First-principles data

At the PBEsol level, ordered Ba0.5Sr0.5Mg2 (space group F-43m) shows an enthalpy of formation of -0.11 eV atom⁻¹. According to r2SCAN+rVV10, intermetallic Ta2VCo3 (space group R-3m) (remark: doubtful: it includes the strain energy of another functional's geometry) has an enthalpy of formation of -0.18 eV atom⁻¹.